With PBE, we obtain for the (110) surface plane of Co3Pd2 in No. 139 (5.5 Å thick film) a density of states within about 0.2 eV of the Fermi level of 1.167 states/eV per atom, a spin polarisation near the Fermi level of -70.82 % and a largest spin moment on one atom of 2.111 μB.
Calculations on the (110) surface plane of monoclinic CoGe in No. 12 (10.6 Å thick film) with LDA yield a density of states within about 0.2 eV of the Fermi level of 0.771 states/eV per atom.
With r²SCAN+rVV10, we obtain for the (010) surface plane of BiNi3Sn3 in No. 8 (10.2 Å thick film) a density of states within about 0.2 eV of the Fermi level of 0.554 states/eV per atom.
Calculations on the (100) surface of Pd2PtCo3O6 in C2/m (9.8 Å film) with PBEsol yield a density of states within about 0.2 eV of the Fermi level of 0.560 states/eV per atom.
With PBE, we obtain for the (100) surface plane of AlLiSi2Y in No. 44 (4.0 Å thick film) a density of states within about 0.2 eV of the Fermi level of 0.557 states/eV per atom.
With r2SCAN, we obtain for eta-AuSn4 in Ccce a density of states within about 0.2 eV of the Fermi level of 0.412 states/eV per atom.
Calculations on the (10-10) surface plane of Co2NiSi6 in No. 164 (9.8 Å thick film) with PBE yield a density of states within about 0.2 eV of the Fermi level of 0.379 states/eV per atom.
With LDA, we obtain for the (10-10) surface of NiAs-type CrSb in P63/mmc (6.8 Å film) a density of states within about 0.2 eV of the Fermi level of 0.545 states/eV per atom, a spin polarisation near the Fermi level of 54.84 % and a largest spin moment on one atom of 3.356 μB.
With PBE, we obtain for bcc Nb a density of states within about 0.2 eV of the Fermi level of 1.532 states/eV per atom and a mean Fermi velocity of 5.543 10⁵ m/s.
Calculations on a (001) surface slab of SbTh (approximately 13 Å thick, with As on the outermost Sb sites) with r²SCAN+rVV10 yield a density of states within about 0.2 eV of the Fermi level of 0.744 states/eV per atom.
With r2SCAN, we obtain for the (111) surface plane of fcc Al (9.2 Å thick film) a density of states within about 0.2 eV of the Fermi level of 0.435 states/eV per atom.
Calculations on the (0001) surface plane of Ge2Ta in No. 180 (13.6 Å thick film) with rSCAN yield a density of states within about 0.2 eV of the Fermi level of 0.588 states/eV per atom.
Calculations on the (100) surface of FeB-type TiSi in Pnma (12.9 Å film) with PBE yield a density of states within about 0.2 eV of the Fermi level of 0.525 states/eV per atom.
Calculations on the (11-20) surface plane of N2NbV in No. 187 (7.2 Å thick film) with PBE yield a density of states within about 0.2 eV of the Fermi level of 0.681 states/eV per atom.
Calculations on the (100) surface of CoPd in Pmmn (7.9 Å film) with PBEsol yield a density of states within about 0.2 eV of the Fermi level of 1.097 states/eV per atom, a spin polarisation near the Fermi level of -73.99 % and a largest spin moment on one atom of 2.046 μB.
Calculations on the (100) surface plane of Au2CuPt3 in No. 12 (12.9 Å thick film) with PBE (remark: doubtful) yield a density of states within about 0.2 eV of the Fermi level of 0.639 states/eV per atom.